DFT results

Calculations on the (010) surface of K3Na2I5 [Immm] (10.3 Å film) with LDA yield a conduction band minimum below the vacuum level of 2.40 eV.
With r2SCAN, we obtain for triclinic CoNi₃Pd₂Sn₈ [P1] an E_f of -0.22 eV/atom.
With r2SCAN, we obtain for a (0001)-oriented trigonal Au₆Bi₂Ge surface [P3̄m1] (5.8 Å thick film) a vacuum work function of 4.79 eV.
With PBEsol, we obtain for gallium at the arsenic position (GaAs) (4-fold site) in tetragonal As₄BaCo₆ [I4/mmm] (1/16 substitution) (remark: doubtful: it relaxed to a cell whose proportions differ from the given one's by over 8%) a density of states within about 0.4 eV of the Fermi energy of 0.720 states/eV per atom.
With r2SCAN, we obtain for sulfur at the oxygen position (SO) (next to 1 Bi and 2 Y) in monoclinic BiO₄Y [P2/c] (1/16 substitution) an a of 5.349 angstrom, a cell length b of 5.662 angstrom, a unit-cell edge length c of 5.524 angstrom, an average distance from the dopant site to its 3 nearest neighbors of 2.548 angstrom and a relative change in volume per atom of 5.481 %.
Calculations on orthorhombic Al₄PdRu₃ [Pmmm] with r2SCAN yield a density of states within about 0.4 eV of the Fermi energy of 0.468 states/eV per atom.
With r2SCAN+rVV10, we obtain for the (100) surface of AgIn8 [I4/mmm] (4.9 Å film) a vacuum work function of 4.33 eV.
Calculations on a neutral Cu vacancy (7-fold site) in MgCuAs [P3m1] (54-atom cell, from the pure elements) with LDA (remark: doubtful: it includes the strain energy of another functional's geometry) yield a formation energy of -0.46 eV.
With r2SCAN, we obtain for neutral antisite selenium on the sulfur sublattice (SeS) (next to 1 Cd and 3 Mg) in triclinic Cd₄MgS₃Se₂ [P1] (30-atom simulation cell) a theoretical max. energy gap near E_F of 1.297 eV and a theoretical ε(lowest unoccupied) − ε(highest occupied) of 1.297 eV.
With HSEsol, we obtain for a (110)-oriented cubic AgLaYZn surface [F4̄3m] (12.9 Å thick film) a theoretical E_gap of 0.00 eV.
Calculations on the (100) surface of CsAgCl2 [P4/nmm] (5.0 Å film) with PBEsol yield a conduction band minimum below the vacuum level of 2.82 eV.
With r2SCAN+rVV10, we obtain for W8Ir8MnCo15 [Cm] a density of states within about 0.4 eV of the Fermi energy of 0.568 states/eV per atom, a DOS spin polarization near E_F of 0.55 % and a largest atomic spin magnetic moment of 3.197 Bohr magnetons.
Calculations on cubic F₃Sn [Fm3̄m] with r2SCAN yield a theoretical E_gap of 3.38 eV.
Calculations on Sr2Ni4GeSi [P-3m1] with PBEsol yield a single-crystal elastic constant C33 of 121.6 GPa, a single-crystal elastic constant C44 of 17.49 GPa, a Hill-averaged Poisson ratio of 0.303, an aggregate compressional wave velocity V_P of 4.777 km s⁻¹, an isotropic aggregate V_S of 2.539 km s⁻¹ and a Debye temperature derived from elastic moduli of 320.6 K.
With r2SCAN+rVV10+SOC, we obtain for tetragonal Hf₂Si₂W [P4/mbm] a theoretical E_gap of 0.00 eV.
With SCAN+rVV10, we obtain for a (100)-oriented tetragonal CsNbTe₄Tl₂ surface [I4̄2m] (20.5 Å thick film) (remark: doubtful: it includes the strain energy of another functional's geometry) a γ_surf of 0.24 J m-2.
Calculations on the (100) surface of CaNiCN [P4/nmm] (6.8 Å film) with r2SCAN yield a vacuum work function of 2.89 eV.
Calculations on a neutral In vacancy (site 1 of 2) in In2S3 [Fddd] (40-atom cell, S-rich) with HSE06 (remark: doubtful: it includes the strain energy of another functional's geometry) yield a formation energy of 3.98 eV.
With DD-r2SCANH, we obtain for Ti substituting for Sc (4-fold site) in CaMgSc4O8 [R3m] (1 in 16) a net spin magnetisation per cell of 1 Bohr magnetons and a largest atomic spin magnetic moment of 0.878 Bohr magnetons.
Calculations on a (112̄0)-oriented trigonal Au₂LaMgZn₂ surface [P3̄m1] (4.5 Å thick film) with AM05 yield a vacuum work function of 3.53 eV.
With r2SCAN, we obtain for zinc at the silver position (ZnAg) (site 1 of 2) in tetragonal Ag₂AlS₄Tl [I4̄] (1/8 substitution) an a of 5.819 angstrom, a unit-cell edge length c of 11.00 angstrom, an average distance from the dopant site to its 4 nearest neighbors of 2.349 angstrom and a relative change in volume per atom of -0.277 %.
Calculations on a (010)-oriented film of CoFe₃Mn (thickness ≈ 8 Å, indices referred to the ordered cell) with HISS yield a density of states within about 0.2 eV of the Fermi energy of 0.191 states/eV per atom, a DOS spin polarization near E_F of 9.73 % and a largest atomic spin magnetic moment of 4.012 Bohr magnetons.
Calculations on molybdenum at the gallium position (MoGa) in delafossite copper gallium oxide [R3̄m] (doped with 14.3% molybdenum) with PBEsol+DMFT yield a largest long-lived d-shell local moment in the paramagnetic state of 2.767 Bohr magnetons and a maximum short-time (τ = 0) d-shell moment of 2.932 Bohr magnetons.
Calculations on a (101̄0)-oriented trigonal CrI₆LiRb₂ surface [P3̄m1] (13.6 Å thick film) with HISS yield a conduction band minimum below the vacuum level of 3.86 eV.